Calculated properties

- iron metagermanate clinopyroxene: r²SCAN+U shear modulus 53 GPa, Young's modulus 139 GPa
- orthorhombic lanthanum dititanate (space group Cmc21): HSE06 calculated least direct gap 4.55 eV [expt.: La2Ti2O7 (monoclinic perovskite, P21): band gap = 3.8 eV]
- lithium thioindate (space group Pna21): HSE06, on the structure from r²SCAN, of the electrons alone, at long wavelengths birefringence in HSE06 0.041, refractive index in HSE06 2.113 [expt.: refractive index = 2.2344 (single crystal, at 650 nm, greatest principal value, as-grown)]
- mercury cadmium telluride (Hg2CdTe3) (space group Imm2), temperature: 300: Boltzmann equation in r²SCAN+rVV10 (remark: without scattering by electrons) mean lattice thermal conductivity in r2SCAN with dispersion forces at 300 K 0.70 W/(m K), lattice thermal conductivity in its worst direction at 300 K by the Boltzmann equation in r2SCAN 0.62 W/(m K), ratio of the best direction's lattice thermal conductivity to the worst's at 300 K by the Boltzmann equation in r2SCAN 1.12